- OsAl [Pm-3m], P at an interstitial site, p(P2) = 1 bar, compound formation neglected: r2SCAN (remark: not checked against measurements) base-10 logarithm of the solid solubility of phosphorus at 100 °C in atoms per matrix atom -42.6, base-10 logarithm of the solid solubility of phosphorus at 400 °C in atoms per matrix atom -25.9, base-10 logarithm of the solid solubility of phosphorus at 800 °C in atoms per matrix atom -18.1
- a-In-Ga-O (cation ratio In:Ga = 3:1), O atom (bonded to 2 In and 1 Ga; 3.63 Å from the defect) at an O vacancy holding two H (charge 0; as two H on metals; the missing O was bonded to 3 In and 1 Ga; nearest metals Ga at 2.1 Å, In at 2.2 Å, In at 2.2 Å, In at 2.3 Å and In at 3.6 Å): LAK on r²SCAN geometries (remark: such values missed their lab check; a learned potential made the glass) electric quadrupole coupling constant C_Q of the O-17 nucleus 4.06 MHz